According to r2SCAN+U, ZnFeSn2O6 (space group P1) has a MFP above which phonons contribute half of κL at 300 K from the Boltzmann transport equation with r²SCAN+U of 48.5 nm and a r2SCAN+U BTE 4ph share of heat-carrying phonon scattering at T = 300 K of 10.3 %.
According to r2SCAN+U, Ca2MnSbO6 (space group P21/m) has a MFP above which phonons contribute half of κL at 300 K from the Boltzmann transport equation with r²SCAN+U of 30.2 nm, a r2SCAN+U BTE 4ph share of heat-carrying phonon scattering at T = 300 K of 14.3 % and a r2SCAN+U lattice thermal conductivity at 300 K for a grain size of 50 nm, normalized to the bulk value of 64.1 %.
At the r2SCAN+U level, T′-praseodymium cuprate (space group I4/mmm) shows a MFP above which phonons contribute half of κL at 300 K from the Boltzmann transport equation with r²SCAN+U of 14.2 nm, a r2SCAN+U BTE 4ph share of heat-carrying phonon scattering at T = 300 K of 7.0 % and a r2SCAN+U lattice thermal conductivity at 300 K for a grain size of 50 nm, normalized to the bulk value of 64.2 %.
According to r2SCAN+U, Mg8Mn3O11 (space group R-3m) has a MFP above which phonons contribute half of κL at 300 K from the Boltzmann transport equation with r²SCAN+U of 10.4 nm and a r2SCAN+U BTE 4ph share of heat-carrying phonon scattering at T = 300 K of 9.4 %.
At the r2SCAN+U level, Ni2Ge3O8 (space group C2/m) shows a MFP above which phonons contribute half of κL at 300 K from the Boltzmann transport equation with r²SCAN+U of 102.3 nm, a r2SCAN+U BTE 4ph share of heat-carrying phonon scattering at T = 300 K of 3.0 % and a r2SCAN+U lattice thermal conductivity at 300 K for a grain size of 50 nm, normalized to the bulk value of 39.1 %.
At the r2SCAN+U level, barium pyrovanadate (space group P-1) shows a MFP above which phonons contribute half of κL at 300 K from the Boltzmann transport equation with r²SCAN+U of 11.7 nm and a r2SCAN+U BTE 4ph share of heat-carrying phonon scattering at T = 300 K of 13.5 %.
At the r2SCAN+U level, LiNiNbO4 (space group P4322) shows a MFP above which phonons contribute half of κL at 300 K from the Boltzmann transport equation with r²SCAN+U of 39.2 nm, a r2SCAN+U BTE 4ph share of heat-carrying phonon scattering at T = 300 K of 5.4 % and a relative increase in r²SCAN+U κph at T = 300 K with isotope scattering switched off of 0.52 %.
At the r2SCAN+U level, double perovskite Ca2NiWO6 shows a MFP above which phonons contribute half of κL at 300 K from the Boltzmann transport equation with r²SCAN+U of 33.4 nm and a r2SCAN+U BTE 4ph share of heat-carrying phonon scattering at T = 300 K of 6.1 %.
According to r2SCAN+U, Li2NiO2 (space group P-3m1) has a MFP above which phonons contribute half of κL at 300 K from the Boltzmann transport equation with r²SCAN+U of 32.2 nm and a r2SCAN+U BTE 4ph share of heat-carrying phonon scattering at T = 300 K of 5.7 %.
At the r2SCAN+U level, CeNi(BO3)2 (space group R-3) shows a MFP above which phonons contribute half of κL at 300 K from the Boltzmann transport equation with r²SCAN+U of 33.8 nm and a r2SCAN+U BTE 4ph share of heat-carrying phonon scattering at T = 300 K of 4.8 %.
At the r2SCAN+U level, NiV3O8 (space group P1) shows a MFP above which phonons contribute half of κL at 300 K from the Boltzmann transport equation with r²SCAN+U of 31.3 nm, a r2SCAN+U BTE 4ph share of heat-carrying phonon scattering at T = 300 K of 6.2 % and a r2SCAN+U lattice thermal conductivity at 300 K for a grain size of 50 nm, normalized to the bulk value of 61.5 %.
According to r2SCAN+U, BaFe(SO4)2 (space group P-1) has a MFP above which phonons contribute half of κL at 300 K from the Boltzmann transport equation with r²SCAN+U of 8.0 nm and a r2SCAN+U BTE 4ph share of heat-carrying phonon scattering at T = 300 K of 16.6 %.
At the r2SCAN+U level, Ga4V2O9 (space group P-3c1) shows a MFP above which phonons contribute half of κL at 300 K from the Boltzmann transport equation with r²SCAN+U of 22.1 nm, a r2SCAN+U BTE 4ph share of heat-carrying phonon scattering at T = 300 K of 4.7 % and a r2SCAN+U lattice thermal conductivity at 300 K for a grain size of 50 nm, normalized to the bulk value of 67.3 %.
According to r2SCAN+U, hausmannite (trimanganese tetraoxide) has a MFP above which phonons contribute half of κL at 300 K from the Boltzmann transport equation with r²SCAN+U of 59.4 nm and a r2SCAN+U BTE 4ph share of heat-carrying phonon scattering at T = 300 K of 5.2 %.
At the r2SCAN+U level, CaCu3O4 (space group Pm-3n) shows a MFP above which phonons contribute half of κL at 300 K from the Boltzmann transport equation with r²SCAN+U of 57.9 nm and a r2SCAN+U BTE 4ph share of heat-carrying phonon scattering at T = 300 K of 4.0 %.
According to r2SCAN+U, ZrVO4 (space group P2/c) has a MFP above which phonons contribute half of κL at 300 K from the Boltzmann transport equation with r²SCAN+U of 25.5 nm and a r2SCAN+U BTE 4ph share of heat-carrying phonon scattering at T = 300 K of 3.9 %.